Computed values

r2SCAN+rVV10//rev-vdW-DF2 run on CHNH2* → CNH2* + H* on η2-CuAl(001) (Al/Cu-terminated, axis convention b < c < a) (remark: not checked against measurements) finished: ΔE_r (each adsorbed species calculated separately) = 0.98 eV
DFT (PBEsol) run on hydroxylated α-cristobalite SiO2(101) (single silanols, 4.9 OH/nm²), band of the symmetric Ga-C stretch of CH3 bonded to Ga (one mode per cell) at the reacting site after the step Hf-O-H* + GaMe3 → Hf-O-GaMe2* + CH4 (earlier: HfCl4 binds at O-H and loses Cl as HCl, then H2O replaces the grafted group's Cl with OH, releasing HCl (three times)), cell covering 1.6 square nanometres (remark: not checked against measurements; the product may have lower forms) finished: I_IR per cell (E ⊥ surface) = 3.4 km/mol
r2SCAN meta-GGA run on HfC (space group Fm-3m), Cr migration by the vacancy mechanism, on Hf's site, paired with a vacancy of Hf finished: Q_B(Cr, TS) from Bader charge analysis = 1.34 e, Cr magnetic moment at the saddle point = 2.03 Bohr magnetons, relaxation volume at the saddle point = -1.5 Å^3, shortest Cr-C interatomic distance at the saddle point = 2.07 Å
RPBE//rev-vdW-DF2 run on acac elimination, SiH3OC(CH3)(CHC(CH3)(O))* → acac* + SiH3*, on Ni/Si-terminated NiSi(010) (b < a < c axis convention), acac: acetylacetonate (remark: not checked against measurements; a lower, chelated state may have been missed; a pose with a barely broken bond is lower) finished: ΔE_r (each adsorbed species calculated separately) = -0.67 eV
rev-vdW-DF2 run on bare (0001) surface of θ-TaN ending in an Ta layer, ordered monolayer of the thiol C8H18S (R-SH → RS* + ½ H2, R = octyl), molecules packed at 5.38 per nm², 2 to a cell (remark: not checked against measurements) finished: surface work function prior to functionalisation = 5.29 eV
HSE06 (partly with r2SCAN force constants) + T-matrix and Boltzmann transport run on zincblende Ge0.5Si0.5, Cr_Ge center, ordered structure, charge state -1, 3 unpaired electrons, free-carrier scattering neglected, defect concentration 1 × 10²⁰ cm⁻³ (remark: the same calculation in r2SCAN missed its lab check on dopants that give free carriers; leaves out scattering by the defect's spin or reorientation; rough, as its electronic state depends on the k-points; the real, disordered material conducts heat much less well; rough, as an atom is too loosely held to be harmonic) finished: lattice contribution to thermal conductivity at room temperature including boundary scattering with L_b = 20 nm = 7.67 W/(m K), lattice contribution to thermal conductivity at room temperature including boundary scattering with L_b = 100 nm = 14.8 W/(m K), lattice contribution to thermal conductivity at room temperature including boundary scattering with L_b = 1000 nm = 21.0 W/(m K)
HISS run on diamond cubic Si (space group Fd-3m), Se on Si's site next to interstitial Ni, net spin 0 μB at charge +2 and 1 μB at charge +1 finished: offset ΔQ of the potential energy curve minima for charge states +2 and +1 = 1.26 amu^½ Å, maximum atomic displacement between charge states +2 and +1 = 0.14 Å
PBEsol on HSE06 geometries run on 3C-SiC (space group F-43m), Au on Si's site, 3C polytype, charge +2, spin 1/2, about C3v symmetry, nucleus: Si with 4 C at 1.88 to 1.89 Å, 3.43 Å from the atom with the most spin, mean of 3 alike (remark: the isotropic part lacks core polarization) finished: Fermi-contact hyperfine coupling a for silicon-29 = 2.36 MHz, axial spin-dipolar term b of the ²⁹Si A-tensor (A∥ = a_iso + 2b) = -0.19 MHz
r2SCAN on HSE06 geometries run on MgO (space group Fm-3m), Sc on Mg's site next to Sc on Mg's site, charge 0, spin 1, about D2h symmetry, nucleus: O with 6 Mg at 2.08 to 2.11 Å, 4.7 Å from the atom with the most spin, mean of 2 alike (remark: in a test radical the isotropic part was over 25% off the all-electron value) finished: isotropic ¹⁷O hyperfine constant A_iso = -1.24 MHz, uniaxial hyperfine constant b of the oxygen-17 nucleus (A∥ = a + 2b) = -0.14 MHz
DD-PBE0 on HSE06 geometries run on tetragonal STO, Mo_Ti center, charge +1, spin 1/2, about C1 symmetry, nucleus: O with 1 Mo at 1.89 Å, 1 Ti at 2.10 Å and 2 Sr at 2.72 to 2.73 Å, 1.89 Å from the atom with the most spin (remark: some of the distortion may be the host's own) finished: isotropic ¹⁷O hyperfine constant A_iso = 2.13 MHz, uniaxial hyperfine constant b of the oxygen-17 nucleus (A∥ = a + 2b) = -1.36 MHz, ¹⁷O nuclear quadrupole coupling e²Qq/h = -0.47 MHz, N↑ − N↓ in the atom's Voronoi cell = -0.012 electrons
r2SCAN meta-GGA run on MgAl2O4 (magnesium aluminum oxide) (space group Fd-3m), spinel structure, tensile strain along [110], other stress components free to relax (remark: past the first instability in r2SCAN) finished: true axial stress σ_t under 17.5% tensile strain = 25.9 GPa, true axial stress σ_t under 20% tensile strain = 27.9 GPa, true axial stress σ_t under 22.5% tensile strain = 29.4 GPa, true axial stress σ_t under 25% tensile strain = 30.8 GPa, true axial stress σ_t under 27.5% tensile strain = 32.0 GPa, true axial stress σ_t under 30% tensile strain = 32.5 GPa
G0W0@r2SCAN + r2SCAN+rVV10 relaxation energies run on 1T-HfS2 (space group P-3m1), interstitial Au (remark: not converged with the cell's size; a lower state may be missing; spin-orbit coupling matters here, and is left out; less sure for a partly filled d or f shell; a charge may not be stable; not checked against measurements) finished: trap level E_t − E_v (3+/2+) = 0.41 eV